orthorhombic rubidium iron tetrafluoride (Pmmn) by r2SCAN+U => calculated density 3.94 g/cm³, decomposition energy ΔE_d (compound minus competing phases) -10 meV per atom
CdIn2GeN4 (I-42m) by DFT-r2SCAN => calculated density 6.83 g/cm³, decomposition energy ΔE_d (compound minus competing phases) 13 meV per atom, crystal binding energy relative to isolated atoms 3.70 eV per atom
cubic triiron silicide (Fm-3m) by DFT-r2SCAN => calculated density 7.31 g/cm³, decomposition energy ΔE_d (compound minus competing phases) 15 meV per atom, crystal binding energy relative to isolated atoms 4.87 eV per atom, N(E_F) 0.69 per eV per atom [experiment: density = 7.25 g/cm³ (D0_3, from lattice parameters)]
tetragonal GaNi6Si (P4/mmm) by DFT-r2SCAN => calculated density 8.70 g/cm³, decomposition energy ΔE_d (compound minus competing phases) -1 meV per atom, crystal binding energy relative to isolated atoms 4.79 eV per atom, N(E_F) 0.63 per eV per atom
YNi2Ga3 (P6/mmm) by DFT-r2SCAN => calculated density 7.44 g/cm³, decomposition energy ΔE_d (compound minus competing phases) 10 meV per atom, crystal binding energy relative to isolated atoms 4.25 eV per atom, N(E_F) 0.38 per eV per atom
triclinic Mo2NaO14P4 (P1) by r2SCAN+U => calculated density 3.39 g/cm³, decomposition energy ΔE_d (compound minus competing phases) -5 meV per atom
tetragonal Al2Mn (I4/mmm) by DFT-r2SCAN => calculated density 4.27 g/cm³, crystal binding energy relative to isolated atoms 3.69 eV per atom
triclinic InO6V2 (P-1) by DFT-r2SCAN => calculated density 5.05 g/cm³, decomposition energy ΔE_d (compound minus competing phases) 37 meV per atom, crystal binding energy relative to isolated atoms 5.56 eV per atom
tetragonal InLa4 (I4/m) by DFT-r2SCAN => calculated density 6.69 g/cm³, decomposition energy ΔE_d (compound minus competing phases) 25 meV per atom, crystal binding energy relative to isolated atoms 3.91 eV per atom, N(E_F) 1.14 per eV per atom
tetragonal Br3Cs2O2Rb5 (I4/mmm) by DFT-r2SCAN => calculated density 3.67 g/cm³, decomposition energy ΔE_d (compound minus competing phases) 4 meV per atom, crystal binding energy relative to isolated atoms 2.79 eV per atom
triclinic AgCaF5 (P-1) by DFT-r2SCAN => calculated density 3.66 g/cm³, decomposition energy ΔE_d (compound minus competing phases) 77 meV per atom, crystal binding energy relative to isolated atoms 3.75 eV per atom
hexagonal NbNi9Sc2 (P63/mmc) by DFT-r2SCAN => calculated density 8.06 g/cm³, decomposition energy ΔE_d (compound minus competing phases) -1 meV per atom, crystal binding energy relative to isolated atoms 5.04 eV per atom, N(E_F) 0.52 per eV per atom
tetragonal AgCu8 (I4/mmm) by DFT-r2SCAN => calculated density 9.38 g/cm³, decomposition energy ΔE_d (compound minus competing phases) 45 meV per atom, crystal binding energy relative to isolated atoms 3.74 eV per atom, N(E_F) 0.29 per eV per atom
PdTe5 (P2/m) by DFT-r2SCAN => calculated density 6.97 g/cm³, decomposition energy ΔE_d (compound minus competing phases) 33 meV per atom, crystal binding energy relative to isolated atoms 2.71 eV per atom, N(E_F) 0.38 per eV per atom
damiaoite (In2Pt) by DFT-r2SCAN => calculated density 10.74 g/cm³, decomposition energy ΔE_d (compound minus competing phases) -50 meV per atom, crystal binding energy relative to isolated atoms 4.10 eV per atom, N(E_F) 0.37 per eV per atom [experiment: density = 10.94 g/cm³ (damiaoite, given as specific gravity)]
rhombohedral Co11Ge5Mn4 (R-3m) by DFT-r2SCAN => calculated density 8.87 g/cm³, decomposition energy ΔE_d (compound minus competing phases) 3 meV per atom, crystal binding energy relative to isolated atoms 4.44 eV per atom, N(E_F) 0.37 per eV per atom
Sc3SbTe3 (Pm-3m) by DFT-r2SCAN => calculated density 5.35 g/cm³, decomposition energy ΔE_d (compound minus competing phases) 110 meV per atom, crystal binding energy relative to isolated atoms 4.29 eV per atom, N(E_F) 0.20 per eV per atom
alpha-quartz GeO2 (P3121) by DFT-r2SCAN => calculated density 4.25 g/cm³, decomposition energy ΔE_d (compound minus competing phases) 58 meV per atom, crystal binding energy relative to isolated atoms 4.95 eV per atom [experiment: density = 4.23 g/cm³ (trigonal, C8 type), cohesive energy = 4.9094 eV per atom (hexagonal, 0 K)]
rhombohedral Al5Dy2Fe12 (R3m) by DFT-r2SCAN => calculated density 6.86 g/cm³, decomposition energy ΔE_d (compound minus competing phases) 62 meV per atom, N(E_F) 0.64 per eV per atom
tetragonal C3Cr2Nb2 (P4/mmm) by DFT-PBEsol => calculated density 7.10 g/cm³, decomposition energy ΔE_d (compound minus competing phases) 319 meV per atom, N(E_F) 0.71 per eV per atom
Pm2RuGa3 (P63/mmc) by DFT-r2SCAN => calculated density 8.53 g/cm³, decomposition energy ΔE_d (compound minus competing phases) 13 meV per atom, N(E_F) 0.29 per eV per atom
beta-KSiH3 (Pnma) by r2SCAN+rVV10 => calculated density 1.51 g/cm³, decomposition energy ΔE_d (compound minus competing phases) 45 meV per atom, crystal binding energy relative to isolated atoms 2.75 eV per atom
hexagonal Ti3Zr4 (P63/m) by DFT-r2SCAN => calculated density 5.79 g/cm³, decomposition energy ΔE_d (compound minus competing phases) 49 meV per atom, crystal binding energy relative to isolated atoms 5.21 eV per atom, N(E_F) 0.97 per eV per atom
orthorhombic Mo7Ta (Immm) by DFT-r2SCAN => calculated density 11.13 g/cm³, decomposition energy ΔE_d (compound minus competing phases) 3 meV per atom, crystal binding energy relative to isolated atoms 5.99 eV per atom, N(E_F) 0.47 per eV per atom
orthorhombic BaSc2Te4 (Pnma) by r2SCAN+rVV10 => calculated density 5.49 g/cm³, decomposition energy ΔE_d (compound minus competing phases) -32 meV per atom, crystal binding energy relative to isolated atoms 4.62 eV per atom
trigonal CVW (P3m1) by DFT-r2SCAN => calculated density 11.77 g/cm³, decomposition energy ΔE_d (compound minus competing phases) 91 meV per atom, crystal binding energy relative to isolated atoms 7.08 eV per atom, N(E_F) 0.45 per eV per atom
γ-titanium monohydride (P42/mmc) by DFT-r2SCAN => calculated density 4.10 g/cm³, decomposition energy ΔE_d (compound minus competing phases) -8 meV per atom, crystal binding energy relative to isolated atoms 3.93 eV per atom, N(E_F) 0.44 per eV per atom
monoclinic Ca2PdSi (P21/m) by DFT-r2SCAN => calculated density 3.61 g/cm³, decomposition energy ΔE_d (compound minus competing phases) 51 meV per atom, crystal binding energy relative to isolated atoms 3.91 eV per atom, N(E_F) 0.28 per eV per atom
tetragonal BeGe2N4Zn (I-4) by DFT-r2SCAN => calculated density 5.59 g/cm³, decomposition energy ΔE_d (compound minus competing phases) 38 meV per atom, crystal binding energy relative to isolated atoms 4.54 eV per atom
tetragonal Ag4F5Li (I4) by r2SCAN+rVV10 => calculated density 7.16 g/cm³, decomposition energy ΔE_d (compound minus competing phases) 18 meV per atom, crystal binding energy relative to isolated atoms 3.43 eV per atom
orthorhombic Au2V (Immm) by DFT-r2SCAN => calculated density 14.76 g/cm³, decomposition energy ΔE_d (compound minus competing phases) -36 meV per atom, crystal binding energy relative to isolated atoms 4.01 eV per atom, N(E_F) 0.44 per eV per atom
hexagonal dilithium peroxide by r2SCAN+rVV10 => calculated density 2.42 g/cm³, decomposition energy ΔE_d (compound minus competing phases) -45 meV per atom, crystal binding energy relative to isolated atoms 3.80 eV per atom [experiment: density = 2.36 g/cm³ (hexagonal)]